Computed values

Q: What does r2SCAN meta-GGA give for the (001) surface of Ba3SnCl2 in Immm (13.7 Å film)?
A: The calculated energy band gap is 0.38 eV.

Task: estimate the DFT (PBEsol) result for La3RhIn3Sn2 in P-62m.
Answer: elastic tensor component C33 121.4 GPa, elastic tensor component C44 58.60 GPa, νH 0.242, isotropic aggregate VP 4.023 km s⁻¹, polycrystalline shear wave velocity 2.348 km s⁻¹ and elastic-constant Debye temperature TD 262.4 K

Q: What does r2SCAN meta-GGA give for Br_O in lithium niobate-type MgTiO₃ (substitution level 1/24)?
A: The substitution energy is 6.14 eV.

Q: What does r2SCAN meta-GGA give for Cr_Mn in MnCoO₄ in Imma, orthorhombic (substitution level 1/4)?
A: The net spin magnetisation per cell is 15.01 μB and the highest spin moment of any atom is 2.654 μB.

Q: What does DFT (PBEsol) give for Y₅InSe₄ (100) in I4/m, tetragonal (t_film = 9.2 Å)?
A: The WF is 3.12 eV.

Q: What does WC give for neutral Va_F in ScVF₆ in Fm-3m, cubic (32-atom supercell, elemental reference states) (remark: doubtful: it includes the strain energy of another functional's geometry)?
A: The energy of formation is 5.21 eV.

Task: estimate the GAM result for neutral V_Cu (site 1 of 3) in Cu₂O₃ in Cmmm, orthorhombic (supercell of 30 atoms, under copper-rich conditions) (remark: doubtful: it includes the strain energy of another functional's geometry).
Answer: energy of formation 4.19 eV

Q: What does MACE-MPA-0 (machine-learned potential) give for BaLa3Mg10Si6 in I4mm?
A: The bulk modulus B is 51 GPa.

Q: What does MACE-MPA-0 (machine-learned potential) give for Fe₅Pt in R-3m, rhombohedral (remark: not the ground state; doubtful: it relaxed to a cell whose proportions differ from the given one's by over 8%)?
A: The elastic tensor component C11 is 70.02 GPa, the elastic tensor component C12 is 85.57 GPa, the elastic tensor component C13 is 95.91 GPa, the elastic tensor component C33 is 145.0 GPa and the elastic tensor component C44 is 35.83 GPa.

Q: What does HSE06 hybrid DFT give for neutral Cᵢ in SrLaAg₂Ge₂ in P-3m1, trigonal (24 atoms/cell)?
A: The density of states within about 0.4 eV of the Fermi energy is 0.348 states/eV per atom.

Q: What does HSE06 hybrid DFT give for the (100) surface of ZnSe in Pmmn (4.0 Å film)?
A: The CBM depth below vacuum is 3.20 eV.
As measured, ZnSe (cubic, F-43m) has an electron affinity of 4.09 eV.

Task: estimate the DFT (PBEsol) result for CsGaO₂ in C2/m, monoclinic.
Answer: harmonic average of the effective mass of holes over crystal directions 0.743 m_0, arithmetic mean of the Voigt and Reuss shear moduli 46.30 GPa, VRH Young's modulus 121.8 GPa, νH 0.315, isotropic aggregate VP 5.056 km s⁻¹ and polycrystalline shear wave velocity 2.627 km s⁻¹

Q: What does AM05 give for LuLi2Ag3 in P-3m1 (remark: doubtful: it includes the strain energy of another functional's geometry)?
A: The excess enthalpy over a mechanical mixture of C2/m LuAg₅ and C2/m LuLi₅ is -129.4 meV atom⁻¹.

Q: What does HSE06 hybrid DFT give for a slab model of the (010) surface of Cd₄ZnS₅ (approx. thickness: 10 Å, orientation: {110} (parent cubic basis), substitution: Te for outermost S)?
A: The CBM depth below vacuum is 3.57 eV.

Task: estimate the MS1 result for HgZn₂Te₃ (100) in I-4m2, tetragonal (t_film = 8.8 Å).
Answer: ionization potential 5.07 eV

Task: estimate the HSE06 hybrid DFT result for a two-dimensional crystal of AuCoF₆.
Answer: CBM depth below vacuum 6.93 eV

Q: What does AM05 give for NaNi₂In₂ in P-1, triclinic?
A: The calculated energy band gap is 0.00 eV.

Task: estimate the DFT (PBEsol) result for vacancy-ordered double perovskite Rb₂SnCl₆ in Fm-3m, cubic.
Answer: ω_max(Γ) of the simulation cell 300.0 1/cm

Task: estimate the DFT (PBEsol) result for VWTaC₃ (11-20) in P3m1, trigonal (t_film = 6.1 Å).
Answer: WF 4.47 eV

Q: What does PBEsol+D3 give for the (010) surface of RbSnCl3 in Amm2 (19.0 Å film) (remark: doubtful: the cells may differ in a second way, such as a distortion that only some of them made, so their differences needn't come from the stated change)?
A: The CBM depth below vacuum is 3.24 eV.

Task: estimate the HSE12s result for VMoN₂ in P-6m2, hexagonal.
Answer: calculated energy band gap 0.00 eV

Q: What does DFT (PBEsol) give for BaPdSiGe₂ (100) in I4mm, tetragonal (t_film = 6.8 Å)?
A: The WF is 3.69 eV.

Task: estimate the r2SCAN+SOC result for RaWF₆ (11-20) in R-3m, rhombohedral (t_film = 11.4 Å).
Answer: surface energy γ 0.23 J/m^2

Q: What does r2SCAN+SOC give for Hg_Ga in Ni₃Zn₃Ga in R-3m, rhombohedral (substitution level 1/4)?
A: The density of states within about 0.4 eV of the Fermi energy is 0.426 states/eV per atom.